Calculated properties

1. MgCp2 adsorbed on dried amorphous SiO2, with strained, exposed Si and 1.4 free OH per nm², adsorbed without dissociation, 0.69/nm²: r2SCAN+rVV10 (remark: this method missed its lab check; partly dissociated, with a bond stretched by over 18%; one small patch, and a learned potential made the glass; the surface is metastable, as it has a lower form; at best metastable, as a reacted form is lower in r2SCAN+rVV10) adsorption energy (negative if bound) -1.09 eV